{"formula": "amorphous SiO2 with an OH coverage of 4.1 nm⁻²", "case": "etch step (*O)2SiF2 + HF(g) + HF(g) → (*O)SiF3 + *OH + HF(g) (HF breaking the Si-O back bond, with a second HF as the proton's relay), initial Si site coordination: 2 F at 1.58/1.58 Å + 2 O at 1.59/1.61 Å, A_cell = 1.45 nm²", "xc": "RPBE//r2SCAN+rVV10", "remark": "r2SCAN+rVV10 missed its lab check on barriers; one patch of a glass that a learned potential made; one site of one small amorphous model; the reference surface relaxed to a lower form; the surface is metastable, as it has a lower form", "activation energy from the adsorbed state [eV]": 1.22, "saddle-point energy relative to the separated reactants [eV]": 0.59, "energy barrier of the back reaction from the adsorbed products [eV]": 1.02}
{"formula": "H-covered Si(111)", "case": "reaction Si3H8(g) + H* → Si2H5* + SiH4(g) (exchange with a surface group; the molecule's Si atom gives one of its own H atoms to the leaving group, and takes the surface's) at a surface Si atom, 1.15 nm² cell", "xc": "HSE06-D3(BJ)//r2SCAN+rVV10 with a CCSD(T) cluster correction", "remark": "not checked against measurements; the saddle covers only part of the step", "activation energy from the adsorbed state [eV]": 1.79, "saddle-point energy relative to the reactant asymptote [eV]": 1.36, "back-reaction barrier from the surface-bound products [eV]": 2.11, "overall energy barrier including desorption (largest rise from any state to a subsequent one) [eV]": 1.79}